Computed values

We ran r2SCAN on CuBa<sub>2</sub>Se<sub>3</sub> [Immm, orthorhombic] and found that its atomic volume is 30.3 Å^3/atom.

When SnRuSi<sub>2</sub>As<sub>5</sub> [P-1, triclinic] is calculated with r²SCAN+rVV10, the atomic volume is 22.1 Å^3/atom.